Simulation summary

Within PBEsol, Pd3Ni4 (R-3m) (spins alternating (11-20) planes) is found to have a density of 10.63 g/cm³ and a mean distance to the nearest neighbour of 2.482 Å. HfTiS4 (P2_1/m) was studied in PBEsol, where its density equals 5.419 g/cm³, its mean distance to the nearest neighbour equals 2.465 Å, its lattice constant a equals 6.758 Å, its lattice constant b equals 3.639 Å, its lattice constant c equals 9.156 Å and its β of the conventional cell equals 105.1 °. CuSnO2 (P4mm) was studied in PBE+D3(BJ), where its density equals 5.895 g/cm³, its mean distance to the nearest neighbour equals 2.034 Å, its lattice constant a equals 3.858 Å, its lattice constant c equals 4.056 Å and its mean distance from the Cu site to its 4 nearest neighbours equals 1.959 Å. ScGaAl2S6 (R3) was studied in PBE, where its density equals 3.178 g/cm³, its mean distance to the nearest neighbour equals 2.422 Å, its lattice constant a equals 6.231 Å, its lattice constant c equals 16.83 Å and its mean distance from the Sc site to its 6 nearest neighbours equals 2.560 Å.